DFT results

CsRbTe (F-43m)
functional: r2SCAN+rVV10
remark: doubtful
direction-averaged hole mass m_h (harmonic mean): 2.114 m_e

Na₂SrS₂ (P-3m1)
functional: r²SCAN
remark: doubtful
direction-averaged hole mass m_h (harmonic mean): 0.953 m_e

LiRuF₆ (P312)
functional: MS2
remark: doubtful
direction-averaged hole mass m_h (harmonic mean): 4.845 m_e

MgHgZn₂Se₄ (P-4m2)
functional: AM05
direction-averaged hole mass m_h (harmonic mean): 0.218 m_e

MgBeZn₄Se₂Te₄ (Cm)
functional: HSE06
remark: doubtful
direction-averaged hole mass m_h (harmonic mean): 0.321 m_e

NbSbO₅ (P4/n)
functional: r2SCAN+rVV10
direction-averaged hole mass m_h (harmonic mean): 2.887 m_e

SnPb5O8 (P-1)
functional: r2SCAN+rVV10
remark: doubtful
direction-averaged hole mass m_h (harmonic mean): 1.809 m_e

PbCuAgGeS₃Se (P1)
functional: TASK
direction-averaged hole mass m_h (harmonic mean): 1.188 m_e

La₃YO₈ (Cm)
functional: r²SCAN
direction-averaged hole mass m_h (harmonic mean): 2.371 m_e

Ba₅AsP₇ (Cm)
functional: LDA
direction-averaged hole mass m_h (harmonic mean): 0.696 m_e

Mg₃CdHg₂Se₂Te₄ (P1)
functional: r²SCAN
remark: doubtful
direction-averaged hole mass m_h (harmonic mean): 0.599 m_e

Zn₃CdGa₂P₂N₈ (P1)
functional: r²SCAN
direction-averaged hole mass m_h (harmonic mean): 1.095 m_e